Crystal	Space group	Case	Method	Remark	Result
SnZnSe₂	R3m, rhombohedral	-	r²SCAN+D3(BJ)	-	mean electron effective mass 0.37 electron masses
Ga2Al2P3Sb	C2	at 6 GPa	HSE06 hybrid DFT	-	lowest optical phonon at the zone centre (negative if imaginary) 88.17 cm⁻¹
Zn₂SnGeN₄	I4̄, tetragonal	uniaxially strained by -0.5% along [001]	r2SCAN meta-GGA	without LO-TO splitting	highest zone-center phonon frequency 721 cm⁻¹
La6LuScO2	Fm-3m	+1% biaxial strain in the (001) plane, other dimensions held	HSE06 hybrid DFT	-	calculated band gap 0.00 eV